{"compound": "brownmillerite-type Sr₂MnGaO₅", "method": "r²SCAN", "formation energy [eV per atom]": -2.62}
{"compound": "CdInSbTe", "space_group": "Pmn2₁", "method": "HSE06+D3", "volume [Å³ per atom]": 33.4}
{"compound": "kesterite Cu2ZnSnSe4", "space_group": "I-4", "observed": "band gap 1.05 eV (single crystal, electrolyte electroreflectance), band gap 1.05 eV (kesterite, direct, at zone centre, diffuse reflectance and transmission)", "method": "HSE", "calculated least direct gap [eV]": 0.80, "calculated band gap with spin-orbit coupling [eV]": 0.72}
{"compound": "RbCdBr₃", "space_group": "Pnma", "method": "HSE", "calculated least direct gap [eV]": 4.20}
{"compound": "Mg₃BeSe₄", "space_group": "I4̄2m", "method": "the study of doping limits (r²SCAN, against HSE06's band edges)", "n-type doping limit below the conduction-band bottom [eV]": 0.26, "p-type doping limit above the valence-band top [eV]": 0.20, "higher doping limit [eV]": 0.26}
{"compound": "ZnP4O11", "space_group": "P-1", "method": "r²SCAN", "elongation of the equilibrium shape": 1.096, "flatness of the equilibrium shape": 1.15, "share of the equilibrium shape on its main form of face [%]": 21, "mean surface energy of the equilibrium shape [J/m²]": 0.68, "formation energy of a 5 nm particle [eV per atom]": -2.107, "sphericity of the equilibrium shape": 0.89}
{"compound": "Ni₄₀Si₁₆O", "space_group": "C2/m", "system": "no spin", "method": "r²SCAN", "volume [Å³ per atom]": 10.8}
{"compound": "Sc7Ru2Te2", "space_group": "Imm2", "method": "r²SCAN+rVV10", "remark": "the magnetic order is undecided", "magnetic moment [μB per atom]": 0.00}
{"compound": "Bi2Ru2O7", "space_group": "Fd-3m", "system": "(110) surface", "method": "r²SCAN", "surface energy [J/m²]": 0.97}
{"compound": "Cs₂In₇Sb", "space_group": "P4mm", "system": "wavelength: 633, thickness: 10", "method": "r²SCAN+rVV10, from the optical spectrum", "plasma energy of the free electrons [eV]": 2.52}
{"compound": "CuIn₂AsTe₂", "space_group": "I4̄m2", "system": "temperature: 300", "method": "r²SCAN", "share of the heat-carrying phonons' scattering that is by four-phonon collisions at 300 K by the Boltzmann equation in r2SCAN [%]": 16.2, "free path beyond which half of the heat is carried at 300 K by the Boltzmann equation in r2SCAN [nm]": 118.4}
{"compound": "MnBe₂Si", "space_group": "I4̄m2", "system": "(110) facet", "method": "r²SCAN", "surface energy [J/m²]": 2.34}
{"compound": "NaErTi₂O₆", "space_group": "Pmn2₁", "method": "r²SCAN", "bulk modulus [GPa]": 179}
{"compound": "CsCl-type ZrZn", "method": "r²SCAN", "magnetic moment [μB per atom]": 0.00}
{"compound": "TaTe₅", "space_group": "Cmcm", "system": "(010) facet", "method": "vdW-DF3-opt2", "surface energy [J/m²]": 0.17}
{"compound": "PrGaO3", "space_group": "Pnma", "method": "DD-r²SCANH", "remark": "4f levels left out", "excess of the least direct gap over the band gap by DD-r2SCANH [eV]": 0.04}